First-principles data

When wz-Ga0.75Sc0.25N with a cation-site Al concentration of 16.7% (stress-free, one quasi-random Ga28Sc12Al8N48 cell, uniform polarization reversal through the layered hexagonal structure) is calculated with r2SCAN+rVV10 (remark: not checked against measurements), the energy barrier to polarisation reversal, ΔEb is 237.1 meV per formula unit and the energy of the switched state referenced to the as-built state, dopants staying on the same sites is 1.2 meV per formula unit.
We ran r2SCAN molecular dynamics on one impact of a neutral 56 eV Ar atom on graphite(0001) surface (incident along the normal, aimed at a point 0.1 Å from the middle of the widest gap between the top atoms, on a line that passes 1.32 Å from C at the top and 1.36 Å from C at the top, slab at 0 K, depths below the host's highest atom, negative above it) (remark: one trajectory, not a mean) and found that its projectile depth d(t = 0.8 fs) is -3.17 angstrom, its projectile depth d(t = 4.7 fs) is -2.52 angstrom, its projectile depth d(t = 8.7 fs) is -1.87 angstrom, its projectile depth d(t = 13 fs) is -1.23 angstrom, its projectile depth d(t = 15 fs) is -0.98 angstrom and its projectile depth d(t = 20 fs) is -0.49 angstrom.
When an F atom (in F6Mo; bonded to Mo, and to In of the surface; one of 2 alike) of reacted MoF6 (turned into F6MoO (with O from the slab, on In and Zn)) on a-InGaZnO4 (6.9 OH/nm²) (coverage 0.86 per nm²) is calculated with r2SCAN ΔSCF on r2SCAN+rVV10 geometries (remark: its lab check passed, but had no case like this; one small patch, and a learned potential made the glass; the surface is metastable, as it has a lower form; other products may be lower), the EB(F 1s) (adsorbate-free surface E_vac = 0, calibrated to one experimental line) is 689.69 eV.
We ran r2SCAN+rVV10//rev-vdW-DF2 on CH3C(O)CHC(CH2)O(a) → CH3CCHC(CH2)O(a) + O(a) on the Mo(321) facet (remark: the same calculation in rev-vdW-DF2 missed its lab check) and found that its forward barrier Ea,fwd, referenced to the adsorbed reactant is 0.68 eV.
When a Zn atom (bonded to 5 O at 1.99 to 2.18 Å) in amorphous InGaZnO_x (In/Ga/Zn molar ratio 2/1/2) (defect-free, quenched sample 1) is calculated with LAK on r2SCAN geometries (remark: such values missed their lab check; a learned potential made the glass), the ⁶⁷Zn quadrupolar coupling constant C_Q is -10.2 MHz.
We ran ωB97M-V//ωB97X-D3(BJ) on gaseous GeMe3(NHMe) (name: trimethyl(methylamino)germane) and found that its N 2p character of the orbital vacated on vertical ionization is 72 %, its C 2p character of the orbital vacated on vertical ionization is 12 %, its H 1s character of the orbital vacated on vertical ionization is 10 % and its √⟨r²⟩ of the orbital emptied upon vertical ionization is 1.6 angstrom.
When an ordered monolayer of the alkene C4H8 (Si-H* + R-CH=CH2 → Si-CH2CH2R*, R = ethyl) on Si(111), with one H on each top Si atom (5.21 molecules per nm², 2 per cell) is calculated with rev-vdW-DF2 (remark: this kind of calculation missed its lab check; such changes were mostly too negative), the ΔWF upon coating (vacuum-level offset, band bending not included) is -0.90 eV.
When CH3CH(CH3)OH adsorbed on Si/Ti-terminated C54-TiSi2(131) (axes a < b < c) is calculated with RPBE//rev-vdW-DF2 (remark: the same calculation in rev-vdW-DF2 missed its lab check), the E_ads (negative if bound) is -0.77 eV and the E_form (ref. CH4(g), H2O(g), H2(g)) is 1.82 eV.